Simulation summary

Task: estimate the transition-state theory on r²SCAN+rVV10 result for the reaction Al-O + H2 → Al-H + H-O of one molecule with one Al-O bond in vitreous LaAlO3 (local environment of one typical 1.76 Å bond: 4 O around the attacked Al, 2 Al and 1 La around the leaving O, whose remaining bonds make 113° and 125° with that bond) (remark: not checked against measurements; a learned potential made the glass; other bonds change too; the search is unsure in glasses with a metal; the attacked bond doesn't fully break; no tunnelling or back reaction).
Answer: log10(r/s⁻¹) for the per-bond rate r at 400 °C and an equilibrium gas pressure of 1 bar -10.6 and log10(r/s⁻¹) for the per-bond rate r at 900 °C and an equilibrium gas pressure of 1 bar -3.4